Simulation summary

We ran PET-OMat-S (machine-learned potential) on an Au_Cu center (4-fold site) in Sr2AgCu3As4 (C222, #21) (substituted fraction x = 1/9) and found that its substitution energy is -0.12 eV.